{"compound": "initially clean TiN(100) surface with O added to a coverage of 8.4 × 10¹⁴ cm⁻²", "system": "recoil ejection of TiO from the surface, kick along the outward normal to the group TiO as a whole with ligands that it shared with its neighbours, which has 1 Ti-N, 3 Ti-O and 1 O-Ti bonds to the surface and whose Ti lies 0.25 Å below the highest atom, 0.71 nm² cell at 0 K, one trajectory after a recoil of 16.47 eV", "method": "r2SCAN molecular dynamics", "largest displacement of any substrate atom when the TiO fragment breaks free of the surface [Å]": 1.46}